{"compound": "adsorbed AlCl3 on the O-terminated TiN(111) surface, where O fully occupies the next N layer and every third O carries one H", "system": "undissociated, 1.08 molecules/nm²", "method": "vdW-DF2", "remark": "an idealized termination", "min. d(Al–O), adsorbate Al to surface O [angstrom]": 1.85}
{"compound": "AlMe2Cl adsorbed on α-quartz SiO2(0001) with 9.7 geminal silanols per nm²", "system": "undissociated, 0.70 molecules/nm²", "method": "r²SCAN+rVV10", "min. d(Al–O), adsorbate Al to surface O [angstrom]": 1.95, "shortest hydrogen bond donated by surface O-H groups, H···Cl distance [angstrom]": 2.11, "largest Δd(Al-Cl) on adsorption [angstrom]": 0.092, "largest Δd(Al-C) on adsorption [angstrom]": 0.022}
{"compound": "AlEt3 adsorbed on hydroxylated rutile SnO2(110), with 4.7 terminal OH and 4.7 bridging OH per nm²", "system": "coverage 0.78 per nm², intact", "method": "r²SCAN+rVV10", "remark": "the gap nearly closes, so it's sensitive to the cell and method; at best metastable, as a reacted form is lower in r2SCAN+rVV10", "min. d(Al–O), adsorbate Al to surface O [angstrom]": 1.90, "largest Δd(Al-C) on adsorption [angstrom]": 0.041}
{"compound": "AlMe2Cl adsorbed on Ge(100)-(2×1), with one OH and one H on each dimer, and every OH on the same side of the row", "system": "undissociated, 0.78 molecules/nm²", "method": "r²SCAN+rVV10", "min. d(Al–O), adsorbate Al to surface O [angstrom]": 1.87, "shortest hydrogen bond donated by surface O-H groups, H···Cl distance [angstrom]": 2.34, "largest Δd(Al-Cl) on adsorption [angstrom]": 0.111, "largest Δd(Al-C) on adsorption [angstrom]": 0.025}
{"compound": "AlMe3 adsorbed on hydroxylated anatase TiO2(001), with 4.7 terminal OH per nm²", "system": "undissociated, 0.78 molecules/nm²", "method": "r²SCAN+rVV10", "remark": "the real surface's reconstruction is left out; at best metastable, as a reacted form is lower in r2SCAN+rVV10", "min. d(Al–O), adsorbate Al to surface O [angstrom]": 1.93, "largest Δd(Al-C) on adsorption [angstrom]": 0.035}
{"compound": "AlCl3 adsorbed on W(110), with half a layer of O in threefold hollows (2×1)", "system": "coverage 0.88 per nm², intact", "method": "rev-vdW-DF2", "remark": "at best metastable, as a reacted form is lower in r2SCAN+rVV10", "min. d(Al–O), adsorbate Al to surface O [angstrom]": 1.82}
{"compound": "AlMe3 adsorbed on GaAs(110), with one OH on each top Ga and one H on each top As", "system": "undissociated, 0.74 molecules/nm²", "method": "r²SCAN+rVV10", "remark": "the surface is metastable, as it has a lower form; at best metastable, as a reacted form is lower in r2SCAN+rVV10", "min. d(Al–O), adsorbate Al to surface O [angstrom]": 1.91, "largest Δd(Al-C) on adsorption [angstrom]": 0.039}
{"compound": "AlEt3 adsorbed on Mo(110), with half a layer of O in threefold hollows (2×1)", "system": "undissociated, 0.89 molecules/nm²", "method": "vdW-DF2", "remark": "at best metastable, as a reacted form is lower in r2SCAN+rVV10", "min. d(Al–O), adsorbate Al to surface O [angstrom]": 1.98}